Task: estimate the HSE result for CGe (space group P6_3/mmc, #194) (-1.2% uniaxial strain along [0001]).
Answer: theoretical E_gap 0.97 eV

Q: What does HISS give for IrCo6Ni5 (space group Cmmm) (+4.5% uniaxial strain along [001])?
A: The theoretical E_gap is 0.00 eV.

Q: What does PBEsol0 give for AgBr3 (space group R-3m, #166)?
A: The theoretical E_gap is 1.98 eV.

Task: estimate the rSCAN result for PdTe5 (space group C2/m).
Answer: theoretical E_gap 0.00 eV

Task: estimate the r²SCAN result for CuF6Rh (space group C2/m, #12) (C2/m order with 33% unlike pairs).
Answer: theoretical E_gap 0.00 eV

Q: What does r²SCAN give for ordered In0.375Al0.625P0.75As0.25 (space group R3m, #160)?
A: The theoretical E_gap is 0.94 eV.

Q: What does GGA-PBEsol give for Ga2InPAs2 (space group Imm2)?
A: The theoretical E_gap is 0.45 eV.

Q: What does SCAN give for NiRh3 (space group P6_3/mmc, #194) (at 8 GPa)?
A: The theoretical E_gap is 0.00 eV.

Task: estimate the DD-r2SCANH result for spinel CdIn2O4 (space group Fd-3m).
Answer: theoretical E_gap 3.13 eV

Q: What does GGA-PBEsol give for Magnéli phase O15V8 (+2.25% uniaxial strain along [010], other dimensions held)?
A: The theoretical E_gap is 0.00 eV.

Q: What does PBEsol+D3(BJ) give for BeCd2S2Se (space group I4mm, #107)?
A: The theoretical E_gap is 0.00 eV.

Task: estimate the HSE result for ClFH8N2 (space group F-43m, #216) (at 2.5 GPa).
Answer: theoretical E_gap 7.53 eV

Task: estimate the r²SCAN result for B2GaIn4P7 (space group Imm2, #44) (on the lattice of In4GaB2As7).
Answer: theoretical E_gap 0.58 eV

Task: estimate the LAK result for BrCaO6Rh (space group P312, #149) (+2.4% biaxial strain in the (0001) plane).
Answer: theoretical E_gap 1.36 eV

Q: What does HSE give for ordered Si0.5Ge0.4Sn0.1 (space group Imm2, #44) (+2.4% uniaxial strain along [001], other dimensions held)?
A: The theoretical E_gap is 0.77 eV.

Task: estimate the DD-r2SCANH result for BrC3N (space group P2_1/m, #11) (at 2 GPa).
Answer: theoretical E_gap 5.49 eV

Task: estimate the HSE result for Pd3Ga (space group P63/mmc) (on the lattice of Pd3Al).
Answer: theoretical E_gap 0.00 eV

Task: estimate the HSE result for CdPt4U (space group F-43m, #216) (remark: not the ground state).
Answer: theoretical E_gap 0.00 eV

Q: What does SCAN0 give for Nb4Fe2NiPtSn4 (space group I-4)?
A: The theoretical E_gap is 1.59 eV.

Task: estimate the HSEsol result for Ag2MgS3SeZr (space group Pm, #6).
Answer: theoretical E_gap 1.65 eV

Q: What does DD-PBE0+SOC give for C18H12ClN3O3 (space group P-1)?
A: The theoretical E_gap is 4.32 eV.

Task: estimate the r2SCAN+rVV10 result for Al5LaSr4 (space group P4/mmm, #123) (on the lattice of Sr4Mg5La).
Answer: theoretical E_gap 0.00 eV

Task: estimate the HSE result for Ga5Mn2 (space group P4/mbm, #127) (-4.5% biaxial strain in the (001) plane).
Answer: theoretical E_gap 0.00 eV

Task: estimate the r²SCAN result for Ti5Ru3 (space group Im-3m).
Answer: theoretical E_gap 0.00 eV